Computed values

β-Ga2O3 (space group C2/m), Zr on Ga's site next to a vacancy of O, on the Ga site with 6 O neighbours at a mean 2.00 Å and the O site with 3 Ga neighbours at a mean 1.87 Å, net spin 1 μB at charge +2 and 0 μB at charge +1, in a metastable form at charge +2; HSE06 + one-dimensional multiphonon theory (remark: one charge is never the lowest (negative U); the pair isn't bound at some charges; the host also self-traps holes; the repulsion is overstated; such values missed their lab check badly, and real capture can be far faster); direct multiphonon-emission cross section for valence-band hole capture at 300 K, q = +1 2.3e-20 cm²; direct multiphonon-emission cross section for valence-band hole capture at 150 K, q = +1 7.5e-22 cm²; direct multiphonon-emission cross section for valence-band hole capture at 450 K, q = +1 1.1e-19 cm²; Cp (300 K, direct multiphonon capture, defect charge q = +1 before capture) 1.4e-13 cm³/s; apparent activation energy Eσ for hole capture at charge +1, from the cross-section near 300 K 0.11 eV
alpha-aluminium oxide (space group #167), defect pair of carbon on the aluminum site and an oxygen vacancy defect, overall spin moment 0 μB when the defect charge is +1, 1 μB when it is 0, metastable arrangement when it is +1; HSE06 + one-dimensional multiphonon theory (remark: it has rearranged away from the named sites; one charge is never the lowest (negative U); other routes probably dominate; depends on where the coupling is taken; such values missed their lab check badly, and real capture can be far faster); direct multiphonon electron capture cross-section at 300 K, charge state +1 3.3e-20 cm²; direct multiphonon electron capture cross-section at 150 K, charge state +1 3.1e-20 cm²; direct multiphonon electron capture cross-section at 450 K, charge state +1 8.2e-20 cm²; electron capture coefficient Cn at 300 K by direct multiphonon capture, initial charge state +1 6.2e-13 cm³/s; Eσ for electron capture near 300 K, initial charge state q = +1 0.03 eV
alpha-quartz SiO2 (space group P3221), C on Si's site next to interstitial H, net spin 1 μB at charge 0 and 0 μB at charge -1, in a metastable form at charge 0; HISS + one-dimensional multiphonon theory with HSE06 coupling (remark: one charge is never the lowest (negative U); such values missed their lab check badly, and real capture can be far faster); direct multiphonon electron capture cross-section at 300 K, charge state 0 7.1e-15 cm²
wurtzite AlN (space group P63mc), Sr on Al's site, net spin 1 μB at charge 0 and 0 μB at charge -1; HSE06 + one-dimensional multiphonon theory (remark: the carrier changes its orbital on the way; from an extrapolated curve; depends on where the coupling is taken; such values missed their lab check badly, and real capture can be far faster); direct multiphonon-emission cross section for valence-band hole capture at 300 K, q = -1 2.1e-14 cm²; direct multiphonon-emission cross section for valence-band hole capture at 150 K, q = -1 2.8e-14 cm²; direct multiphonon-emission cross section for valence-band hole capture at 450 K, q = -1 2e-14 cm²; Cp (300 K, direct multiphonon capture, defect charge q = -1 before capture) 1.9e-07 cm³/s; apparent activation energy Eσ for hole capture at charge -1, from the cross-section near 300 K 0.00 eV
cubic indium sesquioxide, osmium on the indium site, In site surrounded by 6 O atoms averaging 2.18 Å away, m_tot(q = +3) = 2 μB, m_tot(q = +2) = 3 μB, q = +3 not in its ground-state configuration; HISS + one-dimensional multiphonon theory with HSE06 coupling (remark: the carrier changes its orbital on the way; other routes probably dominate; such values missed their lab check badly, and real capture can be far faster); direct multiphonon electron capture cross-section at 300 K, charge state +3 1e-23 cm²
calcium difluoride (space group #225), fluorine vacancy defect, total magnetic moment 0 μB for q = +1 and 1 μB for q = 0; r²SCAN + one-dimensional multiphonon theory with HSE06 coupling (remark: from an extrapolated curve; near or past the s-wave limit, so it only shows fast capture; such values missed their lab check badly, and real capture can be far faster); direct multiphonon electron capture cross-section at 300 K, charge state +1 2.2e-12 cm²
zinc-blende GaAs (space group F-43m), Ta on Ga's site, net spin 0 μB at charge +2 and 1 μB at charge +1; DD-r²SCAN + one-dimensional multiphonon theory with HSE06 coupling (remark: other routes probably dominate; such values missed their lab check badly, and real capture can be far faster); direct multiphonon-emission cross section for valence-band hole capture at 300 K, q = +1 7.3e-19 cm²
antiferrodistortive strontium titanium oxide, osmium on the titanium site, total magnetic moment 2 μB for q = 0 and 1 μB for q = -1; r²SCAN + one-dimensional multiphonon theory with HSE06 coupling (remark: the carrier changes its orbital on the way; depends on the cell's size; may include a distortion of the host itself; such values missed their lab check badly, and real capture can be far faster); direct multiphonon electron capture cross-section at 300 K, charge state 0 2.1e-15 cm²
magnesium monoxide (space group #225), carbon on the oxygen site, total magnetic moment 3 μB for q = +1 and 2 μB for q = 0; HSE06 + one-dimensional multiphonon theory (remark: such values missed their lab check badly, and real capture can be far faster); direct multiphonon-emission cross section for valence-band hole capture at 300 K, q = 0 2e-18 cm²; direct multiphonon-emission cross section for valence-band hole capture at 150 K, q = 0 1.5e-18 cm²; direct multiphonon-emission cross section for valence-band hole capture at 450 K, q = 0 4e-18 cm²; Cp (300 K, direct multiphonon capture, defect charge q = 0 before capture) 1.6e-11 cm³/s; apparent activation energy Eσ for hole capture at charge 0, from the cross-section near 300 K 0.03 eV
wurtzite zinc monoxide, tellurium on the oxygen site, total magnetic moment 0 μB for q = +2 and 1 μB for q = +1; DD-r²SCAN + one-dimensional multiphonon theory with HSE06 coupling (remark: a lower electronic state was found; one vibration describes it poorly; such values missed their lab check badly, and real capture can be far faster); direct multiphonon-emission cross section for valence-band hole capture at 300 K, q = +1 2.2e-20 cm²
4H-carborundum, defect pair of a silicon-on-carbon antisite and an oxygen interstitial, quasi-cubic C site, spin moment 1 μB in charge state +3 and 0 μB in charge state +2; HSE06 + one-dimensional multiphonon theory (remark: one charge is never the lowest (negative U); the repulsion is overstated; such values missed their lab check badly, and real capture can be far faster); direct multiphonon-emission cross section for valence-band hole capture at 300 K, q = +2 4.9e-21 cm²; direct multiphonon-emission cross section for valence-band hole capture at 150 K, q = +2 7.3e-23 cm²; direct multiphonon-emission cross section for valence-band hole capture at 450 K, q = +2 3.8e-20 cm²; Cp (300 K, direct multiphonon capture, defect charge q = +2 before capture) 4.5e-14 cm³/s; apparent activation energy Eσ for hole capture at charge +2, from the cross-section near 300 K 0.14 eV
cubic cadmium(II) telluride, molybdenum on the cadmium site, total magnetic moment 3 μB for q = +1 and 4 μB for q = 0; HSE06 + one-dimensional multiphonon theory (remark: from an extrapolated curve; other routes probably dominate; such values missed their lab check badly, and real capture can be far faster); direct multiphonon electron capture cross-section at 300 K, charge state +1 1.1e-20 cm²; direct multiphonon electron capture cross-section at 150 K, charge state +1 1.2e-21 cm²; direct multiphonon electron capture cross-section at 450 K, charge state +1 2.1e-20 cm²; electron capture coefficient Cn at 300 K by direct multiphonon capture, initial charge state +1 4.1e-13 cm³/s; Eσ for electron capture near 300 K, initial charge state q = +1 0.06 eV
hexagonal gallium mononitride, defect pair of aluminum on the gallium site and zinc on the gallium site, total magnetic moment 1 μB for q = 0 and 0 μB for q = -1; r²SCAN + one-dimensional multiphonon theory with HSE06 coupling (remark: depends on the cell's size; other routes probably dominate; such values missed their lab check badly, and real capture can be far faster); direct multiphonon-emission cross section for valence-band hole capture at 300 K, q = -1 7.3e-17 cm²
hexagonal lanthanum(III) oxide, carbon on the lanthanum site, overall spin moment 0 μB when the defect charge is -1, 1 μB when it is -2, metastable arrangement when it is -1; DD-r²SCAN + one-dimensional multiphonon theory with HSE06 coupling (remark: it has rearranged away from the named sites; one charge is never the lowest (negative U); the same atoms are lower as another defect; such values missed their lab check badly, and real capture can be far faster); direct multiphonon electron capture cross-section at 300 K, charge state -1 2.1e-15 cm²
rutile tin(IV) oxide, aluminum on the tin site, total magnetic moment 1 μB for q = 0 and 0 μB for q = -1; HSE06 + one-dimensional multiphonon theory (remark: the carrier changes its orbital on the way; from an extrapolated curve; near or past the s-wave limit, so it only shows fast capture; such values missed their lab check badly, and real capture can be far faster); direct multiphonon-emission cross section for valence-band hole capture at 300 K, q = -1 1.4e-12 cm²; direct multiphonon-emission cross section for valence-band hole capture at 150 K, q = -1 2.7e-12 cm²; direct multiphonon-emission cross section for valence-band hole capture at 450 K, q = -1 9e-13 cm²; Cp (300 K, direct multiphonon capture, defect charge q = -1 before capture) 1.3e-05 cm³/s; apparent activation energy Eσ for hole capture at charge -1, from the cross-section near 300 K -0.03 eV
monoclinic hafnium dioxide (space group #14), defect pair of a hydrogen interstitial and a native oxygen interstitial, total magnetic moment 1 μB for q = 0 and 0 μB for q = -1; HSE06 + one-dimensional multiphonon theory (remark: one charge is never the lowest (negative U); such values missed their lab check badly, and real capture can be far faster); direct multiphonon electron capture cross-section at 300 K, charge state 0 2.4e-24 cm²; direct multiphonon electron capture cross-section at 450 K, charge state 0 1e-22 cm²; electron capture coefficient Cn at 300 K by direct multiphonon capture, initial charge state 0 2.3e-17 cm³/s; Eσ for electron capture near 300 K, initial charge state q = 0 0.23 eV